With optB88-vdW//r2SCAN+rVV10, we obtain for the reaction O-[C4H12NSi]* + RuCp2 → O-Ru(C5H5)* + [C4H12NSi]C5H5 (RuCp2 = bis(cyclopentadienyl)ruthenium) at a full inhibitor layer of bis(dimethylamino)dimethylsilane (bound by SiMe2(NMe2)2 + H* → SiC4H12N* + C2H7N; 2.1 per nm²) on OH-terminated amorphous SiO2 (4.1 OH nm⁻²) (1.45 nm² of surface per supercell) (remark: not checked against measurements; a higher saddle may lie on the way; from a constrained structure, not a true saddle; one patch of a glass that a learned potential made; the slab has a lower form) a transition-state energy (relative to the separated reactants) of 3.18 eV and an activation barrier (from the adsorbed state) of 4.16 eV.